[r²SCAN with HSE06 band edges] SmLi₃Sb₂ in P-3m1, iron substitutional on lithium, crystallographic site 2d, x/a = 1/3, y/b = 2/3, z/c = 0.15 (remark: further charges may be stable): number of unpaired electrons (q = 0) = 3
[r²SCAN+rVV10] stannous sulfate(0 1 1) slab in P-1, outermost layer Sn, subsurface 2 O, from the bulk band edges: ionization potential = 5.15 eV